First-principles data

Task: estimate the hybrid DFT (HSE06) result for CdGePAs [C2].
Answer: volume 23.8 Å³/atom

Q: What does DFT (LDA) give for the Pt-Ni-Ti-Al compound Pt2Ni3TiAl6 [Amm2, orthorhombic] (uniaxial strain ∥ [100]: +2.25%, transverse dimensions constant)?
A: The calculated band gap is 0.00 eV.

Q: What does DFT (r2SCAN) give for HgCd3S2Se2 [R3m]?
A: The hole mass (harmonic mean over directions) is 0.184 m_e.

Q: What does B1WC give for the magnesium titanium oxide Mg6TiO8 [Fm-3m, cubic]?
A: The calculated smallest direct gap is 5.340 eV.

Task: estimate the DFT-PBEsol result for InGa3PBi3 [Pmm2, orthorhombic].
Answer: volume 29.7 Å³/atom

Task: estimate the hybrid DFT (HSE06) result for BaSr3O4 [Pm-3m].
Answer: formation energy -2.67 eV/atom

Q: What does v2-sregTM give for the ruthenium chromium antimonide RuCrSb2 [Pmc21, orthorhombic]?
A: The net magnetic moment is 0.75 μB/atom.

Q: What does DFT-PBEsol give for the Nd-Pd-Sn compound NdPd2Sn2 [I4/mmm, tetragonal] (uniaxial strain ∥ [100]: -3%, transverse dimensions constant)?
A: The mean distance to the nearest neighbour is 2.767 Å, the shortest distance from Nd to its first shell of neighbours is 3.442 Å and the longest distance from Nd to its first shell of neighbours is 3.575 Å.

Task: estimate the DFT-PBEsol result for wolframite indium niobate ((001) in-plane biaxial strain of +2%).
Answer: calculated band gap 3.11 eV

Task: estimate the DFT (r2SCAN) result for Ni4Pd3 [I4/mmm] (remark: without LO-TO splitting).
Answer: highest zone-center phonon frequency 257 cm-1

Task: estimate the DFT-PBEsol result for the Co-In-Cu compound CoIn4Cu5 [P3m1, trigonal] (cell parameters taken from CoAg4Cu5).
Answer: reflectance at 589 nm 78.30 %, refractive index at 589 nm 1.770, extinction coefficient at 589 nm 4.994, refractive index at 193 nm 0.707 and extinction coefficient at 193 nm 2.089

Task: estimate the DFT (r2SCAN) result for the Hf-Pd compound HfPd7 [Fm-3m, cubic] (under 4.5 GPa).
Answer: density of states within about 0.2 eV of the Fermi level 0.789 states/eV per atom

Task: estimate the r2SCAN0 result for CCl3F3Si [C2/m, monoclinic] (+1.6% strain applied along the [100] axis).
Answer: calculated band gap 9.00 eV

Q: What does DFT-PBEsol give for the strontium calcium oxide SrCaO4 [C2/m, monoclinic]?
A: The volume is 13.6 Å³/atom.

Q: What does WC give for LaLiCdAs2 [P3m1] (+1.5% biaxial strain in the (0001) plane, other dimensions held)?
A: The calculated smallest direct gap is 0.854 eV.

Q: What does DFT (LDA) give for TcF6 (technetium hexafluoride) [R-3, rhombohedral]?
A: The density of states within about 0.2 eV of the Fermi level is 1.701 states/eV per atom.